Simulation summary

GeH(OH)₂-GeH₃ + H₂SO₅ reaction in water (Ge–Ge bond oxidation, Ge cluster model), 3 further explicit waters, etchant at 1 mol/L, its parts already together, multistep oxidation / r2SCAN-D4/SMD//B3LYP-D4 (remark: this method missed its lab check) / G(product complex) − G(separated reactants) at 25 °C -369.6 kJ mol⁻¹